Simulation summary

Nb$_4$N$_3$ (I4/mmm, no. 139), fluorine trapped by the nitrogen vacancy, energetically preferred inequivalent N site, F surrounded by 6 Nb, with vacancy formation, μ(F) set by HF giving off H$_2$, removed N relative to the element / RPBE on rescaled r2SCAN geometries (remark: not checked against measurements) / solution energy E$_{sol}$ excluding zero-point energy 2.95 eV / energy of solution corrected for zero-point vibrations using r2SCAN frequencies 2.89 eV
beta-Si$_3$N$_4$ (P6$_3$/m, no. 176), O$_\text{i}$-Hf$_\text{Si}$ associate, N↑ − N↓ equivalent to 0 μB at q = 0 and 1 μB at q = -1 / r²SCAN (remark: a lower electronic state was found; one charge is never the lowest (negative U); one vibration describes it poorly; such values missed their lab check) / mean number of phonons emitted (Huang–Rhys factor) on relaxing in charge state 0 from the charge -1 geometry 47 / effective mode energy in charge state 0, one-dimensional 0/-1 configuration coordinate 39 meV / mean number of phonons emitted (Huang–Rhys factor) on relaxing in charge state -1 from the charge 0 geometry 63 / effective mode energy in charge state -1, one-dimensional 0/-1 configuration coordinate 47 meV
zinc-blende GaAs (F-43m), Ni on Ga's site, in its lowest form at each charge / HSE06 / lowest principal elastic dipole moment at charge -1 and E$_F$ = E$_v$ (positive sign: defect expands the lattice) -3.2 eV / elastic dipole P$_{mid}$ (intermediate eigenvalue, positive for outward expansion of the crystal), charge -1, E$_F$ = VBM -3.2 eV / maximum principal elastic dipole, charge -1, E$_F$ − E$_{VBM}$ = 0 (positive for expansion) 1.0 eV
adsorbed Pt(CH$_2$CHCH$_2$)(CH$_2$CHCH) on Pt(111) / rev-vdW-DF2 / nearest-neighbor distance from adsorbate Pt to surface Pt 2.60 Å / shortest C–Pt bond length between adsorbate and surface 2.08 Å / longest platinum-carbon bond length in the adsorbate 2.19 Å / longest C-C bond length in the adsorbate 1.47 Å
an extra La atom in amorphous Ta3N5, charge +3, Fermi level at mid-gap, mean over cells' lowest sites / PBEsol on r2SCAN geometries (remark: not checked against measurements; a learned potential made the glass) / E$_{sol}$ (ref. bulk La) -6.15 eV / solution energy with a gas-phase La atom as reference -10.89 eV
sphalerite-type CdTe, Mo$_\text{Cd}$, N↑ − N↓ equivalent to 3 μB at q = +1 and 4 μB at q = 0 / r²SCAN (remark: such barriers missed their lab check, and real ones can be far lower) / ΔE$_b$ for e⁻ capture (Marcus), initial charge state +1 0.01 eV / activation barrier for capture of a hole at charge 0, Marcus model 0.27 eV
rutile SnO$_2$, H$_\text{i}$-Zn$_\text{Sn}$ associate, charge 0, spin 1/2, about C1 symmetry, nucleus: Zn with 4 O at 1.95 to 2.18 Å, part of the defect, 2.35 Å from the atom with the most spin / HSE06 (remark: the isotropic part lacks core polarization) / isotropic part of the zinc-67 hyperfine coupling -3.46 MHz / ⁶⁷Zn dipolar hyperfine coupling T (A∥ = a$_{iso}$ + 2T) 0.18 MHz
amorphous In-Zn oxide (In:Zn = 2:1), In atom (bonded to 5 O; 3.50 Å from the defect) at an O vacancy holding two H (charge 0; as two H on metals; the missing O was bonded to 4 In; nearest metals In at 2.1 Å, In at 2.3 Å, In at 2.4 Å, In at 2.8 Å and Zn at 3.7 Å) / r²SCAN (remark: such values missed their lab check, which had only other elements; a learned potential made the glass) / ¹¹⁵In quadrupolar coupling constant C_Q 141 MHz / η$_Q$ 0.80
Ir(111) with no preadsorbed species, band of the symmetric C-H stretch of CH2 bonded to two Ir (one mode per cell) at the reacting site after the step Me* → CH2* + H* (earlier: Me is adsorbed alone), lateral cell size 1.0 nm² / r2SCAN+rVV10 (remark: other bonds also changed, which the equation doesn't show; the product may have lower forms) / average length of the stretching bonds 1.096 Å / interatomic force constant along the bond axis, from the Cartesian Hessian 29.5 eV/Å²
amorphous AlOF (a-AlOF), ligand transfer F* + SiHCl(CH3)2 → H* + SiFCl(CH3)2, which hands H to a top Al atom (originally bonded to 4 F and 2 O), lateral cell area of 1.39 nm² / r2SCAN+rVV10 (remark: this method missed its lab check on barriers; a lower path may exist; one site of one small amorphous model; the barrier may be largely the molecule's release from another site; the starting site has a lower form) / activation energy from the adsorbed state 1.80 eV / E$_{TS}$ − E$_{separated}$ reactants 0.91 eV / barrier for the reverse step, starting from the adsorbed products 0.29 eV
CNH on Al/Cu-terminated θ-CuAl$_2$(101) / rev-vdW-DF2 (remark: this method missed its lab check) / formation energy E$_f$ with respect to gaseous CH$_4$, NH$_3$ and H$_2$ 2.15 eV
non-crystalline In–Ga–Zn oxide with [In]:[Ga]:[Zn] = 2:3:1, O atom (bonded to 2 In, 1 Ga and 1 Zn; to 2 In and 2 Ga without the defect; 1.54 Å from the defect) at an O vacancy (charge +2; the missing O was bonded to 2 In and 2 Zn; nearest metals In at 1.8 Å, Zn at 2.0 Å, Zn at 2.3 Å, In at 3.0 Å and Ga at 3.3 Å) / LAK on r2SCAN geometries (remark: such values missed their lab check; a learned potential made the glass) / ¹⁷O NMR quadrupolar coupling parameter C_Q 1.35 MHz
gaseous GeCl(OH)2, name: chlorodihydroxogermanium / binary-encounter-Bethe (BEB) theory on Hartree-Fock orbitals with an ωB97M-V threshold (remark: this method missed its lab check) / maximum total electron-impact ionization cross section 9.19 Å²
m-ZrO$_2$, P$_\text{O}$, Wyckoff position 4e, coordinated by 3 Zr and 1 O at 2.21 Å on average, Δμ$_i$ = 0 for all elements (elemental references) / HSE06 (remark: not checked against measurements) / defect formation enthalpy with the Fermi energy at midgap 6.08 eV / ground-state defect charge for E$_F$ − E$_V$ = E$_g$/2 5 e / charge-state +5 formation energy (E$_F$ at the VB maximum) -7.14 eV / charge-state +3 formation energy (E$_F$ at the VB maximum) -1.78 eV / charge-state +1 formation energy (E$_F$ at the VB maximum) 4.25 eV / charge-state -1 formation energy (E$_F$ at the VB maximum) 11.29 eV
bulk fcc Cu without defects, uniaxial extension normal to (551), 0 K, transverse dimensions held constant, no shearing, minimal periodic cell forbids slip, + = tension / r²SCAN / tensile stress at 18% strain 20.6 GPa / tensile stress at 21% strain 21.4 GPa / tensile stress at 24% strain 21.9 GPa / tensile stress at 27% strain 22.0 GPa / tensile stress at 27.75% strain 22.0 GPa / tensile stress at 28.5% strain 22.0 GPa
Mo(CO)6 adsorption on GaN(0001) covered by OH on 0.75 and H2O on 0.25 of the top Ga atoms, coverage 0.95 per nm², intact / RPBE-D3//r2SCAN+rVV10 (remark: not checked against measurements; the slab has an unscreened polarization field; the surface is metastable, as it has a lower form) / adsorption energy (negative if bound) -0.36 eV
O vacancy–NH complex near the amorphous SiO$_2$/amorphous InGaZnO$_4$ interface (model 2), 3.2 Å deep in a-InGaZnO$_4$, measured from interface 1 / TASK (remark: one site in one model; one charge is only metastable; the glass itself may hold the carrier; the passivant doesn't stay bonded at the defect; the defect moves or rebonds away from this site; includes a wider rearrangement of the stack; the same calculation in HSE06 missed its lab check) / thermodynamic transition level ε(+2/+1) relative to the valence band maximum of amorphous InGaZnO$_4$ -0.15 eV / thermodynamic transition level ε(+2/0) relative to the valence band maximum of amorphous InGaZnO$_4$ -0.11 eV
α-cristobalite SiO2(101) with 4.9 single silanols per nm², band of the Hf-O stretch of OH bonded to Hf and O (mixed with the skeletal bend at O bonded to Hf and O; one mode per cell) at the reacting site after the step O-HfCl3* + H2O2 → O-HfCl2(OOH)* + HCl (earlier: HfCl4 binds at O-H and loses Cl as HCl), 1.6 nm² cell / rev-vdW-DF2 (remark: not checked against measurements; the product may have lower forms; less sure, as it couples to atoms that were held) / absolute IR intensity A per cell (E-field perpendicular to the surface) 1.7 km/mol
Co(iPr-dad) adsorbed on Co/Si-terminated CoSi(100) precovered with 15.4 Si per nm², 1.56 nm² cell, iPr-dad: 1,4-diisopropyl-1,4-diazabutadiene / rev-vdW-DF2 (remark: the surface itself rearranges; the layer rearranges into a higher form than its reference, and a lower one may exist; the layer is metastable) / Bader charge on the adsorbate (net) -1.95 e / adsorption-induced work function change -0.65 eV / top harmonic vibrational frequency of the adsorbed species 3020 cm-1
amorphous ternary oxide containing gallium and zinc in a mole ratio of 1 to 1, O atom (neighbours Ga at 1.85 Å (which has 4 O), Ga at 1.96 Å (5 O), Zn at 2.03 Å (4 O)), pristine, quenched model 4, 1 eV broadening, energies calibrated against the measured ZnO peak / r2SCAN with a full core hole (remark: such values missed their lab check; a learned potential made the glass) / O K-edge onset energy (σ = 0.25 Mb) 532.52 eV / O K-edge XAS intensity-weighted average energy (IWAE, 528–548 eV) 538.31 eV / O K-edge XAS peak position (1st of 2 peaks) 534.5 eV / E$_{peak}$ (O K-edge XAS, 2nd of 2 peaks) 546.3 eV
wurtzite GaN with Mg on 8.33% of the cation sites and Si on 8.33% of the cation sites, (0001) film at +2% biaxial strain, one quasi-random Ga40Mg4Si4N48 cell, single domain / r2SCAN+rVV10 (remark: not checked against measurements) / piezoelectric stress coefficient e$_{33}$ 1.08 C m⁻² / piezoelectric stress coefficient e$_{31}$ -0.25 C m⁻² / piezoelectric stress coefficient e$_{15}$ -0.19 C m⁻² / e31,f -0.54 C m⁻²
aluminum-doped HfO$_2$, antipolar orthorhombic phase (Pbca), 12.5% of cation sites doped, 3.12% of oxygen sites vacant as compensation, epitaxial constraint: polar phase (111), biaxial strain 0%, orientation of lowest energy for this phase, 1 SQS, Hf$_{28}$Al$_4$O$_{62}$ / r2SCAN+rVV10 (remark: not checked against measurements; a more distorted form of the stress-free polar phase is lower) / total energy difference with respect to the Pca2_1 ferroelectric film 3.7 meV per formula unit
V2AlC (P63/mmc), Hf migration by the vacancy mechanism, on Al's site, paired with a vacancy of Al / optB86b-vdW on r2SCAN geometries (remark: not checked against measurements; activation energies built on it missed their lab check) / migration energy in the (001) plane 0.87 eV / maximum saddle-point energy of the dopant-moving jumps, with the lowest dopant–vacancy pair as zero 0.87 eV
Re (P63/mmc), Li on Re's site at the I2 stacking fault on (0001) / r²SCAN / Bader charge of Li at the site nearest the fault plane 0.83 e / nearest-neighbour distance of Li at the site closest to the fault plane 2.734 Å / Q$_{Bader}$(Li), far from the fault 0.82 e / distance between Li and its closest neighboring atom, far from the fault 2.722 Å / relaxation volume far from the fault -2.1 Å^3
AlN (P6$_3$mc, no. 186), Ti substituting for Al at an a-type threading edge dislocation (TED), Burgers vector 1/3⟨11-20⟩, line along [0001], glide plane (1-100), core structure: 4 ring, one defect per 10.0 Å of line / HSE06 on r2SCAN geometries (remark: the same calculation in r2SCAN missed its lab check in Si; the clean core has a lower form, which was corrected for) / dislocation binding energy with the Fermi level at the middle of the band gap, positive if attractive, defect charge +1 in the bulk and 0 at the dislocation core 1.26 eV / defect–dislocation interaction energy at defect charge q = +1, with attraction counted as positive 0.96 eV / defect–dislocation interaction energy at defect charge q = 0, with attraction counted as positive 2.00 eV
CH$_3$OH(ads) → CH$_2$OH(ads) + H(ads) on Ru(0001) at a F precoverage of 11.8 nm⁻², simulation cell of 1.02 nm² in the surface plane / optB88-vdW//rev-vdW-DF2 (remark: not checked against measurements; the layer rearranges into a higher form than its reference, and a lower one may exist) / reaction energy at infinite separation of the adsorbed species 1.47 eV
a Ge dangling bond (backed by three Ge) near the interface of HfO2 on Ge(001), 0.7 Å into the Ge from interface 2, the lower (001) face of Ge against HfO2, total charge -1, reaction: Ge-H + H in a bond of the channel → bare Ge + H2 / r²SCAN (remark: one path at one site in one model; the bonds that change differ from those named; not checked against measurements) / E$_a$,fwd 0.71 eV / energy of the transition state relative to the final state 1.53 eV / energy of the final state relative to the initial state -0.82 eV
antiparallel bilayer of H-WTe2 on HfS2 in AbC AcA stacking, anion positions in capital letters, lowest plane first, strained to remove the lattice mismatch / rev-vdW-DF2 with spin-orbit coupling (remark: not checked against measurements; rough, as the gap is nearly or fully closed) / K-point valence band edge referenced to the upper vacuum level -4.678 eV / share of the VBM partial charge density in layer 1 from the bottom 1 % / share of the VBM partial charge density in layer 2 from the bottom 99 % / M-valley conduction band edge E$_c$ relative to the vacuum level on the upper side -4.904 eV / fraction of the CBM probability density in layer 1 from the bottom 98 % / fraction of the CBM probability density in layer 2 from the bottom 2 %
Mo$_2$C (Pbcn, no. 60), Sn solute, element-rich limits at μ$_i$ = μ$_i$(pure element) or where a vacancy formation energy reaches zero, other compounds neglected / optB86b-vdW on r2SCAN geometries (remark: not checked against measurements) / equilibrium activation energy for diffusion by the interstitial mechanism, relative to its most stable site (Mo-rich limit) 4.95 eV / equilibrium activation energy for diffusion by the interstitial mechanism, relative to its most stable site (C-rich limit) 5.23 eV
amorphous ternary oxide containing gallium and zinc in a mole ratio of 1 to 5, Ga atom (with a share of the trapped electrons; neighbours O at 1.87, 1.89 and 1.89 Å; nearest metal Zn at 2.41 Å; 1.49 Å from the defect) at an O vacancy with one H 2.3 Å away (charge -1; as H on metal; the missing O was bonded to 1 Ga and 3 Zn; the metals nearest to the vacant site are Zn at 1.3 Å, Ga at 1.5 Å, Zn at 2.0 Å, Zn at 2.4 Å and Zn at 3.5 Å) / HSE06 ΔSCF on r2SCAN geometries (remark: not checked against measurements; a learned potential made the glass; metals trap two of the electrons, and in HSE06 such forms are almost never as stable as charge +1; without the cell's charged background, about 0.2 eV higher per unit of positive charge) / Ga 2p core-level shift (CLS) from the mean Ga binding energy in the pristine film -0.82 eV
H_i in a-InGaZnO$_4$, 168-atom model no. 5 / HISS + transition-state theory with r2SCAN prefactors (remark: a learned potential made the glass; the activation energy is too high, to judge by measurements) / lg(D / cm² s⁻¹) at 100 °C for q = +1 -17.4 / lg(D / cm² s⁻¹) at 200 °C for q = +1 -14.3
ordered Hf$_{0.5}$Zr$_{0.5}$O$_2$ (Pc, no. 7), Sc$_\text{Hf}$-N$_\text{O}$ associate, polar orthorhombic phase, Hf and Zr in alternate (001) planes, charge +3, spin 1/2, on the O site with 2 Hf and 1 Zr at a mean 2.11 Å, about C1 symmetry, nucleus: O with 2 Hf at 2.12 to 2.21 Å and 2 Zr at 2.14 to 2.30 Å, 2.53 Å from the atom with the most spin / r2SCAN on HSE06 geometries (remark: in a test radical the isotropic part was over 25% off the all-electron value) / ¹⁷O isotropic hyperfine coupling constant -6.50 MHz / anisotropic ¹⁷O hyperfine coupling constant b (A∥ = a + 2b) -3.61 MHz